{"formula": "Ta2O5 (100) with a Bi (01-12) overlayer", "xc": "r2SCAN+rVV10", "remark": "this method failed a lab check: work of separation", "work per unit area to separate the interface into two free surfaces [J/m²]": 0.438}
{"formula": "F-43m ZnSe(100) on Cmc21 BaZnF4(010)", "xc": "r2SCAN+rVV10", "work per unit area to separate the interface into two free surfaces [J/m²]": 0.436, "shortest interatomic distance across the interface [angstrom]": 2.06, "interface dipole [eV]": 0.972}
{"formula": "InAlN2", "sg": "Pna2_1, no. 33", "xc": "DFT (r2SCAN)", "density [g/cm^3]": 5.54, "formation energy ΔEcp relative to the most competing phases [meV atom⁻¹]": 14, "cohesive energy (E_coh) [eV per atom]": 4.74}
{"formula": "VS2/monolayer TiS3 junction", "xc": "r2SCAN+rVV10 with HSE06 band edges", "remark": "this method failed a lab check: a barrier's change between two contacts, against spectra", "n-type Schottky barrier [eV]": 0.830, "p-type Schottky barrier [eV]": 0.285}
{"formula": "BAs (111)B deposited on Tl2PtCl6 (111)", "xc": "r2SCAN+rVV10 with HSE06 band edges", "valence band offset of BAs with respect to Tl2PtCl6 [eV]": 1.62, "conduction band offset of BAs with respect to Tl2PtCl6 [eV]": 0.811}
{"formula": "Mo2C (010) on top of ScNbO4 (010)", "xc": "r2SCAN+rVV10 with HSE06 band edges", "remark": "this method failed a lab check: a barrier's change between two metals on one substrate", "n-type Schottky barrier [eV]": 1.23, "p-type Schottky barrier [eV]": 3.90}
{"formula": "P63/mmc K3Sb(0001) on Pm-3m KMnF3(111)", "xc": "r2SCAN+rVV10", "work per unit area to separate the interface into two free surfaces [J/m²]": 1.31, "shortest interatomic distance across the interface [angstrom]": 2.43, "interface dipole [eV]": -2.06}
{"formula": "Nb2PS", "sg": "Imm2", "xc": "DFT (r2SCAN)", "bulk elastic modulus [GPa]": 192}
{"formula": "Fm-3m NaCl(100) on Fm-3m CaO(100)", "xc": "r2SCAN+rVV10", "work per unit area to separate the interface into two free surfaces [J/m²]": 0.303, "shortest interatomic distance across the interface [angstrom]": 2.44, "interface dipole [eV]": 0.527}
{"formula": "Al0.1875Ga0.8125P0.875Sb0.125/AlP on GaAs(001)", "xc": "HSE06 + spin-orbit coupling", "conduction band offset of AlP with respect to Al0.1875Ga0.8125P0.875Sb0.125 [eV]": -0.412, "valence band offset of Al0.1875Ga0.8125P0.875Sb0.125 with respect to AlP [eV]": 0.723, "calculated energy gap of Al0.1875Ga0.8125P0.875Sb0.125 [eV]": 1.58, "calculated energy gap of AlP [eV]": 1.89}
{"formula": "In0.3125Ga0.6875As0.75Sb0.25–In0.125Al0.875As0.625Sb0.375 heterointerface on a (001) InP substrate", "xc": "HSE06 + spin-orbit coupling", "conduction band offset of In0.125Al0.875As0.625Sb0.375 with respect to In0.3125Ga0.6875As0.75Sb0.25 [eV]": 0.791, "valence band offset of In0.3125Ga0.6875As0.75Sb0.25 with respect to In0.125Al0.875As0.625Sb0.375 [eV]": 0.302, "calculated energy gap of In0.3125Ga0.6875As0.75Sb0.25 [eV]": 0.495, "calculated energy gap of In0.125Al0.875As0.625Sb0.375 [eV]": 1.59}
{"formula": "Ca4Ge3Si", "sg": "Pmm2", "xc": "DFT (r2SCAN)", "average volume per atom [Å^3/atom]": 24.4}